Calculated properties

Compound  System  Method  Remark  ε_∞ along a  ε_∞ along b  c-axis electronic dielectric constant
Sc-substituted rutile TiO2 (8-f.u. supercell, 2 Sc_Ti, 1 oxygen vacancy)  most energetically favorable configuration examined, (101) film epitaxially constrained to the RuO2 lattice, symmetry P1, ideal rutile parent-cell axes  DFT-LDA  the same calculation in PBEsol on the r2SCAN+rVV10 structure missed its lab check  6.06  5.86  6.56
rutile TiO2  (101) film strained 25% of the way to the lattice of WO2, space group P1, the ideal rutile cell's axes  DFT (PBEsol)  the same calculation in PBEsol on the r2SCAN+rVV10 structure missed its lab check; its symmetry isn't settled  6.97  7.07  8.70
rutile-type TiO2 with 1 Hf substituted for Ti per 8 formula units  Cm phase, epitaxially strained in the (110) plane to match MoO2, ideal rutile parent axes ordered a ≤ b  DFT-LDA  the same calculation in PBEsol on the r2SCAN+rVV10 structure missed its lab check; for one orientation of the dopants  6.26  6.26  7.77
SrTiO3 (perovskite, 4 f.u. cell, 1 Zr in place of Ti)  film orientation: (001), biaxial strain: 0%, SG: P1, axes: pseudocubic, a ≤ b  DFT-LDA  the same calculation in PBEsol on the r2SCAN+rVV10 structure missed its lab check; for one orientation of the dopants; its symmetry isn't settled  5.64  5.67  5.58